First-principles data

Ba₂Cu₂PSb (P6̄m2) by r2SCAN+rVV10 -> mean Bader basin volume (Ba) 26.9 Å³, mean Bader basin volume (Cu) 19.0 Å³, mean Bader basin volume (Sb) 34.7 Å³, mean Bader basin volume (P) 29.2 Å³
AlFe₂GaNi₂Ti₂ (P4̄m2) by r2SCAN meta-GGA -> mean Bader basin volume (Ti) 9.4 Å³, mean Bader basin volume (Fe) 15.0 Å³, mean Bader basin volume (Ni) 15.4 Å³, mean Bader basin volume (Ga) 13.5 Å³, mean Bader basin volume (Al) 7.0 Å³
B₆Co₁₂Sc (R3̄m) by r2SCAN meta-GGA -> mean Bader basin volume (Sc) 11.5 Å³, mean Bader basin volume (Co) 10.3 Å³, mean Bader basin volume (B) 7.8 Å³
Bi₃CaSr (Pnna) by r2SCAN+rVV10 -> mean Bader basin volume (Sr) 21.5 Å³, mean Bader basin volume (Ca) 15.8 Å³, mean Bader basin volume (Bi) 42.9 Å³
Na4ScPa3Se8 (R-3m) by r2SCAN+rVV10 -> mean Bader basin volume (Na) 9.3 Å³, mean Bader basin volume (Sc) 11.5 Å³, mean Bader basin volume (Pa) 22.4 Å³, mean Bader basin volume (Se) 35.2 Å³
CoGe₃La₂ (P6/mmm) by r2SCAN meta-GGA -> mean Bader basin volume (La) 22.8 Å³, mean Bader basin volume (Co) 18.2 Å³, mean Bader basin volume (Ge) 23.4 Å³
Ag2Pb3Bi7Cu3S16 (P21/m) by r2SCAN meta-GGA -> mean Bader basin volume (Ag) 21.1 Å³, mean Bader basin volume (Pb) 23.9 Å³, mean Bader basin volume (Bi) 22.6 Å³, mean Bader basin volume (Cu) 14.5 Å³, mean Bader basin volume (S) 26.1 Å³
Co₂MgTi (Fm3̄m) by r2SCAN meta-GGA -> mean Bader basin volume (Mg) 4.9 Å³, mean Bader basin volume (Ti) 10.4 Å³, mean Bader basin volume (Co) 18.7 Å³
Ag₂F₆ScTl (R3̄) by r2SCAN meta-GGA -> mean Bader basin volume (Tl) 28.9 Å³, mean Bader basin volume (Ag) 21.4 Å³, mean Bader basin volume (Sc) 8.1 Å³, mean Bader basin volume (F) 14.8 Å³
Co₃Sc (P6₃/mmc) by r2SCAN meta-GGA -> mean Bader basin volume (Sc) 10.7 Å³, mean Bader basin volume (Co) 14.1 Å³
AuBa₂Pt (Amm2) by r2SCAN meta-GGA -> mean Bader basin volume (Ba) 28.4 Å³, mean Bader basin volume (Pt) 35.3 Å³, mean Bader basin volume (Au) 33.9 Å³
La₂Mg₉Sr (R3̄m) by r2SCAN meta-GGA -> mean Bader basin volume (Sr) 23.9 Å³, mean Bader basin volume (La) 32.2 Å³, mean Bader basin volume (Mg) 27.8 Å³
SrNi4Si6 (I-42m) by r2SCAN meta-GGA -> mean Bader basin volume (Sr) 15.4 Å³, mean Bader basin volume (Ni) 13.0 Å³, mean Bader basin volume (Si) 15.3 Å³
GaGe₃Pt₄Y₂ (P4̄m2) by r2SCAN meta-GGA -> mean Bader basin volume (Y) 15.6 Å³, mean Bader basin volume (Pt) 23.2 Å³, mean Bader basin volume (Ga) 13.5 Å³, mean Bader basin volume (Ge) 15.3 Å³
FrO₈RuS₂ (C2/m) by r2SCAN meta-GGA -> mean Bader basin volume (Fr) 40.7 Å³, mean Bader basin volume (Ru) 12.0 Å³, mean Bader basin volume (S) 3.6 Å³, mean Bader basin volume (O) 15.0 Å³
La₆MgTe₈ (Fm3̄m) by r2SCAN+rVV10 -> mean Bader basin volume (Mg) 7.3 Å³, mean Bader basin volume (La) 24.4 Å³, mean Bader basin volume (Te) 46.6 Å³